Calculated properties

Crystal & System & Theory & Remark & Result \\
\hline
otherwise H-covered Si(001)-2×1 & reaction SiCl4(g) → SiCl3* + Cl* (dissociative adsorption) at the two atoms of one dimer (bare Ge and bare Ge), 2.36 nm² cell & HSE06-D3(BJ)//r2SCAN+rVV10 with a ωB97M-V cluster correction & not checked against measurements & pre-reaction adsorption energy, negative when bound -0.56 eV; reaction energy relative to the separated reactants -1.98 eV \\
pristine Ge(100) in the p(2×2) asymmetric-dimer structure & etch step SF4(g) → F (on 1 Ge) + SF3 (on 1 Ge) (SF4 breaking its S-F bond), 1.28 nm² surface cell & rev-vdW-DF2//r2SCAN+rVV10 & not checked against measurements & initial-state adsorption energy E$_{ad}$ (negative for binding) -0.53 eV; reaction energy from separated reactants to product -2.50 eV \\
hydroxylated α-cristobalite SiO$_2$(101) with 4.9 single silanols per nm² & etch step (*CH2)(*O)2SiF + H(g) → (*O)2SiF• + *CH3 (H• breaking the Si-C back bond, from the C side; CH2 in place of one of the site's O neighbours), 1.63 nm² surface cell & RPBE//r2SCAN+rVV10 & not checked against measurements & binding energy of the reactant on the surface before reaction (negative if bound) 0.09 eV \\
otherwise H-covered Si(111) & reaction SiHCl3(g) → SiHCl2* + Cl* (dissociative adsorption) at two neighbouring top atoms (bare Si and bare Si), 1.15 nm² cell & RPBE//r2SCAN+rVV10 & not checked against measurements & pre-reaction adsorption energy, negative when bound 0.20 eV; reaction energy relative to the separated reactants -1.74 eV \\
β-Si3N4(0001) with 6.0 NH2 and 6.0 NH per nm² & reaction Hf-N-H* + SiH2Cl2 → Hf-N-SiH2Cl* + HCl (next cycle's ligand exchange; following N-H* + HfCl4 → N-HfCl3* + HCl and then N-HfCl3* + NH3 → N-HfCl2(NH2)* + HCl and then N-HfCl2(NH2)* + NH3 → N-HfCl(NH2)2* + HCl and then N-HfCl(NH2)2* + NH3 → N-Hf(NH2)3* + HCl; the grafted Hf is bonded to one N and two NH2 of the surface), 1.50 nm² cell & HSE06-D3(BJ)//r2SCAN+rVV10 & not checked against measurements & pre-reaction adsorption energy, negative when bound -1.90 eV; overall reaction energy at the best site found, separated reactants to separated products -0.51 eV \\
amorphous form of HfF$_4$ & ligand transfer F* + SiCl2(CH3)2 → Cl* + SiFCl(CH3)2, which hands Cl to a top Hf atom (originally bonded to 6 F), 1.39 nm² surface cell & RPBE//r2SCAN+rVV10 & not checked against measurements; one site of one small amorphous model & binding energy of the reactant on the surface before reaction (negative if bound) 0.05 eV; energy of the separated products relative to the separated reactants -0.07 eV; reaction energy from the separated reactants to the adsorbed products, before desorption 0.28 eV; E$_{des}$ of the gaseous product -0.36 eV \\
clean GaN(000$\bar{1}$)-(2×2) with Ga adatoms & reaction H2(g) → H* + H* (dissociative adsorption; H goes to the N rest atom and H to the Ga adatom) at an adatom and the nearest rest atom (bare Ga and bare N), 1.05 nm² surface cell & RPBE//r2SCAN+rVV10 & not checked against measurements & pre-reaction adsorption energy, negative when bound 0.01 eV; reaction energy relative to the separated reactants -2.53 eV \\